Computed values

HfSn2O6 (space group P-31m), +2.4% uniaxial strain along [0001] by DFT (LDA) -> elastic strain energy 2.905 meV atom⁻¹, σ_uniaxial (tensile > 0) 3.293 GPa
Al2NP (space group Pmn21), -1.5% biaxial strain in the (001) plane by DFT (r2SCAN) -> elastic strain energy 6.843 meV atom⁻¹, mean biaxial stress (tension positive) -5.032 GPa
ZnAlAsSe (space group R3m), -0.5% biaxial strain in the (0001) plane by PBEsol+D3 -> elastic strain energy 0.527 meV atom⁻¹, mean biaxial stress (tension positive) -0.758 GPa
Ga3P2As (space group I-4m2), -2% biaxial strain in the (001) plane by PET-OMat-S (machine-learned potential) -> elastic strain energy 6.864 meV atom⁻¹, mean biaxial stress (tension positive) -2.580 GPa
ordered Si0.5Ge0.5 (space group P-3m1), +1.5% biaxial strain in the (0001) plane, other dimensions held by TPSS -> elastic strain energy -1.565 meV atom⁻¹, mean biaxial stress (tension positive) 3.029 GPa
GaAl2As3 (space group P3m1), +2% biaxial strain in the (10-10) plane by GFN1-xTB (tight binding) -> elastic strain energy 6.022 meV atom⁻¹, mean biaxial stress (tension positive) 2.086 GPa
SrCaAu2Ga2 (space group P-3m1), -0.75% uniaxial strain along [1-100] by SevenNet-0 (machine-learned potential) -> elastic strain energy 0.225 meV atom⁻¹, σ_uniaxial (tensile > 0) -0.397 GPa
Cd2Mg3S2Te3 (space group R3m), -1% biaxial strain in the (0001) plane by DFT (r2SCAN) -> elastic strain energy 1.479 meV atom⁻¹, mean biaxial stress (tension positive) -0.800 GPa
Au3Cu (space group Pm-3m), -3% uniaxial strain along [111] by EAM (force field) -> elastic strain energy 6.750 meV atom⁻¹, σ_uniaxial (tensile > 0) -4.786 GPa
Mg3SSe2 (space group Immm), -2% biaxial strain in the (001) plane by DFT (LDA) -> elastic strain energy 7.550 meV atom⁻¹, mean biaxial stress (tension positive) -3.256 GPa
MgCd3SSe3 (space group R3m), +2% biaxial strain in the (0001) plane by DFT-PBEsol -> elastic strain energy 5.757 meV atom⁻¹, mean biaxial stress (tension positive) 1.708 GPa
ordered In0.2Al0.8Sb (space group I-4m2), -2.4% biaxial strain in the (001) plane by DFT (LDA) -> elastic strain energy 9.240 meV atom⁻¹, mean biaxial stress (tension positive) -2.164 GPa
C38-type manganese aluminum germanide, +1% biaxial strain in the (110) plane by hybrid DFT (HSE06) (remark: doubtful) -> elastic strain energy 1.960 meV atom⁻¹, mean biaxial stress (tension positive) 1.792 GPa
TaNbAsP (space group Pc), +1.5% biaxial strain in the (010) plane by Hartree-Fock -> elastic strain energy 9.963 meV atom⁻¹, mean biaxial stress (tension positive) 6.033 GPa
ordered Mg0.75Zn0.25O (space group R-3m), -1.6% uniaxial strain along [1-100] by DFT-PBEsol -> elastic strain energy 2.269 meV atom⁻¹, σ_uniaxial (tensile > 0) -4.633 GPa
tetragonal silicon(IV) sulfide, +0.8% biaxial strain in the (100) plane by SG4 -> elastic strain energy 0.490 meV atom⁻¹, mean biaxial stress (tension positive) 0.539 GPa